formula	symmetry	system	functional	result
GdFeO3	Pnma	at 300 K	r2SCAN+U	lattice thermal conductivity 5.7 W/(m K); isotopically pure lattice thermal conductivity 5.8 W/(m K); lattice thermal conductivity in 100 nm grains 3.7 W/(m K); lattice thermal diffusivity 2.0 mm²/s; isochoric heat capacity 2.89 MJ/(m³ K); heat capacity weighted anharmonic linewidth percent of frequency 2.4
PtP2S6	C2	p-type conduction	HSE06 + SOC	Seebeck coefficient at 900 K (doping 1e+18 per cm³) 755 μV/K; Seebeck coefficient at 900 K (doping 1e+19 per cm³) 557 μV/K; Seebeck coefficient at 900 K (doping 1e+20 per cm³) 361 μV/K; Seebeck coefficient at 900 K (doping 1e+21 per cm³) 183 μV/K